{"formula": "SrLaIr intermetallic", "sg": "P3m1", "case": "Y substitutional on La, 1 in 9", "xc": "PBEsol", "lattice constant a [Å]": 4.188, "lattice constant c [Å]": 6.743, "mean distance from the doped site to its 3 nearest neighbours [Å]": 2.725, "change in volume per atom [%]": -0.819}